Computed values

Cd2Zn2S3Se (space group Cm) by r2SCAN => conduction-band effective mass 0.16 mₑ
(100) VCo2NiSi5 surface (space group Imm2), 5.6 Å film by PBEsol => DOS within ~0.2 eV of EF 0.562 states/eV per atom
BaLaGeSn (space group Amm2) by HSE03 => DOS within ~0.4 eV of EF 0.677 states/eV per atom
Zr4InC2Se (space group P-6m2), Zr-site Hf (Hf(Zr)) (site 2 of 2), 1 in 16 by r2SCAN => DOS within ~0.4 eV of EF 0.232 states/eV per atom
Sc3Zr (space group C2/m), Sc-site Ti (Ti(Sc)) (site 1 of 3), 1 in 24 by r2SCAN => DOS within ~0.4 eV of EF 1.469 states/eV per atom
Mn2Fe5Co (space group R3m), (11-20) surface, 3.6 Å film by PBEsol (remark: doubtful) => surface energy γ 3.15 J/m^2
YB6 (yttrium hexaboride) (space group Pm-3m), Y-site Ti (Ti(Y)), 1 in 8 by HISS => DOS within ~0.4 eV of EF 0.100 states/eV per atom
(110) Mg2Hf2Ti surface (space group I4/mmm), 8.5 Å film by r2SCAN => surface energy γ 1.54 J/m^2
Cu4MnSe4 (space group I-42m) by optPBE-vdW => DOS within ~0.2 eV of EF 0.390 states/eV per atom, DOS spin polarization near EF 81.46 %, maximum atom-resolved spin moment 3.363 μB
(110) Sc5Co4Sn surface (space group P4/mmm), 6.5 Å film by HSE06 (remark: doubtful) => magnetization M 0.24 μB/atom
cubic niobium-three-tin by optB88-vdW => DOS within ~0.4 eV of EF 1.182 states/eV per atom
Ga6P2AsSb3 (space group P1), neutral As on the Ga site (As(Ga)) (site 5 of 6), 24-atom cell, from the pure elements by r2SCAN => ΔEf 1.85 eV
Cs2RhF4Cl2 (space group I4/mmm), (100) surface, 13.8 Å film by HSE03 => computed electronic band gap 1.76 eV
NiZnGa (space group P42/mmc) by LAK => DOS within ~0.4 eV of EF 0.364 states/eV per atom
Mg2ZnO3 (space group P4/mmm) by HSE06 => computed maximum gap around the Fermi energy 4.098 eV, computed ε(lowest unoccupied) − ε(highest occupied) 4.098 eV
(110) Ca2Ni3O8 surface (space group C2/m), 5.0 Å film by BEEF-vdW (remark: doubtful: it includes the strain energy of another functional's geometry) => surface energy γ 0.97 J/m^2
(101) Y5Ru4Ga surface (space group P4/mmm), 13.3 Å film by GAM => work function φ 3.44 eV
Ta3Sn (space group Pm-3n) by r2SCAN+SOC => DOS within ~0.4 eV of EF 0.969 states/eV per atom
AgCuHgSiS4 (space group I-4) by r2SCAN => lattice parameter a 5.574 Å, lattice parameter c 10.66 Å, crystallographic density Dx 5.300 g/cm3, mean nearest-neighbour (NN) spacing 2.268 Å, min. internuclear distance 2.145 Å
RhAg7 (space group Fm-3m) by r2SCAN+SOC => formation energy per atom 0.08 eV/atom
(100) Rh2AgGa2 surface (space group P4/mbm), 7.1 Å film by HSE06 (remark: doubtful: it includes the strain energy of another functional's geometry) => surface energy γ 1.75 J/m^2
Ba3Pd3Cu (space group C2/m) by SOGGA => DOS within ~0.4 eV of EF 0.407 states/eV per atom
(001) Ni4Al surface (space group Imma), 11.9 Å film by MACE-MPA-0 (machine-learned potential) => surface energy γ 2.53 J/m^2
In3Ga3As2Sb4 (space group C222) by r2SCAN+D3(BJ)-ATM+SOC => computed electronic band gap 0.00 eV